Sc4BBi2 (space group I4/mmm), (001)-oriented surface, thickness t = 7.5 Å by LDA (remark: doubtful: it includes the strain energy of another functional's geometry) => surface energy 0.68 J/m2
SnSi3CGe3 (space group Amm2) by HSE06 => density of states within about 0.4 eV of the Fermi level 0.207 states/eV per atom
Al3AsSb2 (space group P63mc) by MGGAC => hole mass (harmonic mean over directions) 0.326 m_e
Mg3Cd4S6Se (space group Cm), Au substituting for Cd (site 1 of 4), 1 in 8 by SevenNet-0 (machine-learned potential) => substitution energy 1.43 eV